With r2SCAN, we obtain for tetragonal CaMn2Si2C (P4/mmm) a nearest neighbours (Mn–C) of 2.00 Å, a nearest neighbours (Si–Si) of 2.42 Å and a nearest neighbours (Ca–C) of 2.70 Å.

With r2SCAN+rVV10, we obtain for Tb6OsI10 (P-1) a nearest neighbours (Tb–Os) of 2.66 Å and a nearest neighbours (Tb–I) of 3.01 Å.